Calculated properties

We ran PET-OMat-S+D3(BJ) (machine-learned potential) on Bi2S2Te (space group C2/m) (remark: without LO-TO splitting) and found that its highest Γ-point phonon frequency is 221 cm-1. We ran RPA@r²SCAN on BSi$_{2}$P (space group I$\bar{4}$2d) and found that its formation enthalpy is -0.22 eV per atom. When ZrAuZn (space group Amm2) is calculated with DFT-HSE06, the density of electronic states g(E) within roughly 0.4 eV on either side of the Fermi level is 0.487 states/eV per atom. We ran DFT-r2SCAN on SrCaNCl (space group R3m) and found that its formation enthalpy is -1.75 eV per atom. When Na$_{3}$Br$_{2}$Cl (space group Cmcm) is calculated with DFT-PBEsol, the isotropic aggregate V$_{S}$ is 2.031 km/s and the Debye temperature Θ$_{D}$ from the average sound velocity is 231.0 K. When Fe2P-type Pd$_{2}$Ge is calculated with PET-OMat-S (machine-learned potential), the formation enthalpy is -0.53 eV per atom. We ran vdW-DF-cx on TiZr2MoN4 (space group P3m1) and found that its density of electronic states g(E) within roughly 0.2 eV on either side of the Fermi level is 0.678 states/eV per atom, its spin polarisation of the electronic states near the Fermi level is 0.85 % and its largest local spin magnetic moment μ$_{spin}$ is 0.114 μB. We ran DFT-HSE06 on V$_{3}$Al$_{4}$ (space group Immm) and found that its cell volume per atom is 14.2 A^3/atom. When ScCuIn (space group F-43m) is calculated with optB88-vdW, the lowest Γ-point phonon frequency excluding acoustic modes (imaginary reported as negative) is 167.6 cm-1. We ran rSCAN on Ba$_{2}$Ga$_{3}$Sn (space group Pmm2) (remark: doubtful: it includes the strain energy of another functional's geometry) and found that its formation enthalpy is -0.62 eV per atom. When AgBO2 (space group C2/m) is calculated with RPA@r²SCAN, the formation enthalpy is -1.62 eV per atom. We ran SOGGA on PbVO2H (space group P4/mmm) (remark: not the ground state; doubtful) and found that its lowest Γ-point phonon frequency excluding acoustic modes (imaginary reported as negative) is 81.35 cm-1. We ran vdW-DF3-opt2 on CsKAgSb (space group Ama2) (remark: doubtful) and found that its hole eff. mass (directional harmonic avg.) is 2.567 mₑ. We ran DFT-PBEsol on SrTaIr (space group P4/nmm) (remark: without LO-TO splitting) and found that its highest Γ-point phonon frequency is 193 cm-1. When Ir$_{2}$As$_{2}$TeSe (space group P2$_{1}$) is calculated with DFT-r2SCAN, the mean interatomic distance between tellurium and its 4 nearest neighbouring atoms is 2.596 angstrom and the mean interatomic distance between selenium and its 4 nearest neighbouring atoms is 2.555 angstrom. We ran DFT-HSE06 on InGa$_{2}$B$_{2}$Bi$_{5}$ (space group R3m) (in the InGa$_{2}$B$_{2}$Sb$_{5}$ lattice) and found that its calculated E$_{g}$ is 0.00 eV. When PbMg$_{4}$TeS$_{2}$Se$_{2}$ (space group Cm) is calculated with DFT-HSE06 (remark: doubtful: it includes the strain energy of another functional's geometry), the energy of mixing ΔE$_{mix}$ (reference states: PbMg$_{4}$S$_{3}$Se$_{2}$ and PbMg$_{4}$Te$_{3}$Se$_{2}$, both in space group C2/m) is 4.680 meV per atom. When CdZn4Se2Te3 (space group R3m) (-2% uniaxial strain along [1-100]) is calculated with DFT-HSE06, the mean lateral strain ε$_{lat}$ is 0.578 %. We ran PET-OMAD-S (machine-learned potential) on Rb$_{6}$ICl$_{5}$ (space group P$\bar{6}$2m) and found that its isotropic aggregate V$_{S}$ is 1.468 km/s and its Debye temperature Θ$_{D}$ from the average sound velocity is 146.4 K. We ran DFT-r2SCAN on Cu$_{2}$SnTe$_{3}$ (space group Imm2) (remark: without LO-TO splitting) and found that its highest Γ-point phonon frequency is 185 cm-1. We ran DFT-HSE06 on L12 Ni$_{3}$Co (space group Pm$\bar{3}$m) (remark: doubtful: the cells may be in different spin or electronic states, so their differences needn't come from the stated change) and found that its cell volume per atom is 11.1 A^3/atom. When NaRhSe$_{2}$ (space group R$\bar{3}$m) is calculated with DFT-PBEsol, the hole eff. mass (directional harmonic avg.) is 1.494 mₑ, the G$_{Hill}$ is 27.87 GPa, the Hill Young's modulus E$_{H}$ is 72.02 GPa, the elastic stiffness coefficient c$_{11}$ is 130.3 GPa and the elastic stiffness coefficient c$_{12}$ is 45.11 GPa. When ScGe$_{2}$SbSe$_{5}$ (space group P3m1) is calculated with r²SCAN+rVV10, the cell volume per atom is 25.0 A^3/atom. We ran r²SCAN+D3(BJ) on NaBaSF (space group P4/nmm) and found that its lowest Γ-point phonon frequency excluding acoustic modes (imaginary reported as negative) is 77.13 cm-1, its ⟨ε$_{∞}$⟩ is 3.459, its static refractive index n(0) averaged over directions is 1.860 and its Δn (n$_{e}$ − n$_{o}$) is -0.065.